Calculated properties

compound  system  method  remark  result
•Si≡C3 defect near the Al2O3/4H-SiC(0001) interface  0.9 Å into the 4H-SiC from interface 1, the Si face, (0001), of 4H-SiC against Al2O3, total charge 0, reaction: Si• + H2 → Si-H + H  r2SCAN+rVV10  one path at one site in one model; the H2 is bound to the site; the same calculation in HSE06 missed its lab check  energy of the initial state with respect to the neutral dangling bond plus free H2 0.76 eV; reaction energy referenced to isolated reactants, with the products fully separated 0.87 eV
a Si dangling bond (backed by two N and one O) near the interface of Si2N2O on Si(001)  3.5 Å into the amorphous Si2N2O from interface 1, total charge 0, reaction: Si• + H2 → Si-H + H  RPBE  one path at one site in one model; not checked against measurements  energy of the initial state with respect to the neutral dangling bond plus free H2 0.94 eV; TS energy referenced to the separated reactants, neutral dangling bond and gas-phase H2 1.25 eV; relative energy of the final state (zero: separated neutral dangling bond and H2 gas molecule) 1.25 eV; reaction energy referenced to isolated reactants, with the products fully separated 0.73 eV
a Si dangling bond (backed by two Si and one Ge) near the interface of nitrided SiO2 on Si0.75Ge0.25(110) strained to Si  0.9 Å into the Si0.75Ge0.25 from interface 2, total charge 0, reaction: Si• + H2 → Si-H + H  LC-ωPBE  one path at one site in one model; the released atom ends up bonded, not free; the same calculation in HSE06 missed its lab check  energy of the initial state with respect to the neutral dangling bond plus free H2 0.02 eV; TS energy referenced to the separated reactants, neutral dangling bond and gas-phase H2 1.32 eV; relative energy of the final state (zero: separated neutral dangling bond and H2 gas molecule) 0.22 eV; reaction energy referenced to isolated reactants, with the products fully separated 0.96 eV
N DB with three Ga back bonds near the Si3N4/GaN interfaces on the polar faces  0.8 Å into the GaN from interface 2, the N face, (000-1), of GaN against Si3N4, total charge 0, reaction: N• + H2 → N-H + H  HSE06  one path at one site in one model; the released atom ends up bonded, not free; the reactants have a lower arrangement; not checked against measurements  energy of the initial state with respect to the neutral dangling bond plus free H2 0.36 eV
a Si dangling bond (backed by three C) near the interface of SiO2 on 4H-SiC(11-20)  0.8 Å into the 4H-SiC from interface 2, total charge 0, reaction: Si• + H2 → Si-H + H  r²SCAN  one path at one site in one model; the H2 is bound to the site; the same calculation in HSE06 missed its lab check  energy of the initial state with respect to the neutral dangling bond plus free H2 1.12 eV; TS energy referenced to the separated reactants, neutral dangling bond and gas-phase H2 1.22 eV; relative energy of the final state (zero: separated neutral dangling bond and H2 gas molecule) 1.17 eV; reaction energy referenced to isolated reactants, with the products fully separated 0.98 eV
threefold-coordinated Si atom (O_3≡Si•) near the interface of SiO2 on Si(001) (model 4)  3.3 Å into the amorphous SiO2 from interface 1, total charge 0, reaction: Si• + H2 → Si-H + H  r²SCAN  one path at one site in one model; the same calculation in HSE06 missed its lab check  energy of the initial state with respect to the neutral dangling bond plus free H2 0.08 eV; TS energy referenced to the separated reactants, neutral dangling bond and gas-phase H2 0.58 eV; reaction energy referenced to isolated reactants, with the products fully separated 0.43 eV
unsaturated Si bond on an Si atom bonded to one Ge, one O and one Si near the interface of HfO2/SiO2 on Si0.5Ge0.5(001) with the in-plane lattice constant of Si  0.7 Å into the Si0.5Ge0.5 from interface 1, the upper (001) face of Si0.5Ge0.5 against SiO2, total charge 0, reaction: Si• + H2 → Si-H + H  HISS  one path at one site in one model; the released atom ends up bonded, not free; the same calculation in HSE06 missed its lab check  energy of the initial state with respect to the neutral dangling bond plus free H2 0.10 eV; TS energy referenced to the separated reactants, neutral dangling bond and gas-phase H2 1.16 eV; relative energy of the final state (zero: separated neutral dangling bond and H2 gas molecule) 0.27 eV; reaction energy referenced to isolated reactants, with the products fully separated 0.92 eV
N dangling bond (backed by three Ga) near the interface of Al2SiO5 on GaN(0001)  1.1 Å into the GaN from interface 2, the N face, (000-1), of GaN against Al2SiO5, total charge 0, reaction: among the atoms of N• + H2, a step that breaks N-H and forms N-H  r2SCAN+rVV10  one path at one site in one model; not checked against measurements  energy of the initial state with respect to the neutral dangling bond plus free H2 0.08 eV; relative energy of the final state (zero: separated neutral dangling bond and H2 gas molecule) 0.08 eV; reaction energy referenced to isolated reactants, with the products fully separated -0.17 eV
N dangling bond bonded to two Si, close to the interface of Si3N4 on polar Al0.25Ga0.75N faces  3.3 Å into the amorphous Si3N4 from interface 2, the N face, (000-1), of Al0.25Ga0.75N against Si3N4, total charge 0, reaction: N• + H2 → N-H + H  r2SCAN+rVV10  one path at one site in one model; the released atom ends up bonded, not free; the reactants have a lower arrangement; not checked against measurements  energy of the initial state with respect to the neutral dangling bond plus free H2 0.47 eV
C dangling bond (backed by three C) near the interface of SiO2 on diamond(111)  0.8 Å into the diamond from interface 2, total charge 0, reaction: C• + H2 → C-H + H  r2SCAN+rVV10  one path at one site in one model; not checked against measurements  energy of the initial state with respect to the neutral dangling bond plus free H2 0.56 eV; TS energy referenced to the separated reactants, neutral dangling bond and gas-phase H2 0.62 eV; relative energy of the final state (zero: separated neutral dangling bond and H2 gas molecule) 0.36 eV; reaction energy referenced to isolated reactants, with the products fully separated 0.16 eV
Ge3≡Ge• dangling bond near the HfO2/Ge(001) interface  0.7 Å into the Ge from interface 2, the lower (001) face of Ge against HfO2, total charge 0, reaction: Ge• + H2 → Ge-H + H  RPBE  one path at one site in one model; the released atom ends up bonded, not free; an end point may not be fully relaxed; not checked against measurements  energy of the initial state with respect to the neutral dangling bond plus free H2 0.87 eV; reaction energy referenced to isolated reactants, with the products fully separated 1.73 eV
N dangling bond (backed by three Ga) near the interface of Al2O3 on GaN(0001)  1.1 Å into the GaN from interface 2, the N face, (000-1), of GaN against Al2O3, total charge 0, reaction: N• + H2 → N-H + H  r²SCAN  one path at one site in one model; the start was held apart, and is no minimum; the released atom ends up bonded, not free; not checked against measurements  energy of the initial state with respect to the neutral dangling bond plus free H2 0.60 eV
a Ge dangling bond (backed by three Ge) near the interface of nitrided GeO2 on Ge(001)  0.9 Å into the Ge from interface 1, total charge 0, reaction: Ge• + H2 → Ge-H + H  HSE06  one path at one site in one model; the released atom ends up bonded, not free; not checked against measurements  energy of the initial state with respect to the neutral dangling bond plus free H2 0.33 eV; TS energy referenced to the separated reactants, neutral dangling bond and gas-phase H2 1.29 eV; reaction energy referenced to isolated reactants, with the products fully separated 1.50 eV
an N dangling bond (backed by three Ga) near the interface of SiO2 on the polar faces of GaN  0.9 Å into the GaN from interface 2, the N face, (000-1), of GaN against SiO2, total charge 0, reaction: N• + H2 → N-H + H  r2SCAN+rVV10  one path at one site in one model; not checked against measurements  energy of the initial state with respect to the neutral dangling bond plus free H2 -0.11 eV; relative energy of the final state (zero: separated neutral dangling bond and H2 gas molecule) -0.49 eV; reaction energy referenced to isolated reactants, with the products fully separated -0.30 eV
Si3≡Si• dangling bond near the HfSiO4/Si(001) interface  0.6 Å into the Si from interface 1, the upper (001) face of Si against HfSiO4, total charge 0, reaction: Si• + H2 → Si-H + H  r²SCAN  one path at one site in one model; the released atom ends up bonded, not free; the same calculation in HSE06 missed its lab check  energy of the initial state with respect to the neutral dangling bond plus free H2 0.07 eV; TS energy referenced to the separated reactants, neutral dangling bond and gas-phase H2 1.11 eV; reaction energy referenced to isolated reactants, with the products fully separated 1.24 eV
N DB with three Ga back bonds near the SiO2/Al0.25Ga0.75N interfaces on the polar faces  1.0 Å into the Al0.25Ga0.75N from interface 2, the N face, (000-1), of Al0.25Ga0.75N against SiO2, total charge 0, reaction: N• + H2 → N-H + H  RPBE  one path at one site in one model; not checked against measurements  energy of the initial state with respect to the neutral dangling bond plus free H2 1.08 eV; TS energy referenced to the separated reactants, neutral dangling bond and gas-phase H2 1.36 eV; relative energy of the final state (zero: separated neutral dangling bond and H2 gas molecule) 0.67 eV; reaction energy referenced to isolated reactants, with the products fully separated 0.24 eV
Ge_2Si≡Ge• centre near the interface of SiO2 on relaxed Si0.25Ge0.75(001)  0.5 Å into the Si0.25Ge0.75 from interface 2, total charge 0, reaction: Ge• + H2 → Ge-H + H  HSE06  one path at one site in one model; the released atom ends up bonded, not free; this method missed its lab check  energy of the initial state with respect to the neutral dangling bond plus free H2 0.01 eV; reaction energy referenced to isolated reactants, with the products fully separated 1.35 eV
DB_Si (back-bonded to 1 Ge + 1 O + 1 Si) in the near-interface region of SiO2/Si0.5Ge0.5(001) with Si0.5Ge0.5 strained in plane to Si  0.7 Å into the Si0.5Ge0.5 from interface 2, total charge 0, reaction: Si• + H2 → Si-H + H  r²SCAN  one path at one site in one model; the released atom ends up bonded, not free; the same calculation in HSE06 missed its lab check  energy of the initial state with respect to the neutral dangling bond plus free H2 0.52 eV; TS energy referenced to the separated reactants, neutral dangling bond and gas-phase H2 0.92 eV; reaction energy referenced to isolated reactants, with the products fully separated 1.32 eV
N dangling bond (backed by three Al) near the interface of Al2O3 on Al0.25Ga0.75N(0001)  1.1 Å into the Al0.25Ga0.75N from interface 2, the N face, (000-1), of Al0.25Ga0.75N against Al2O3, total charge 0, reaction: N• + H2 → N-H + H  r2SCAN+rVV10  one path at one site in one model; the start was held apart, and is no minimum; the H2 is bound to the site; the released atom ends up bonded, not free; not checked against measurements  energy of the initial state with respect to the neutral dangling bond plus free H2 0.39 eV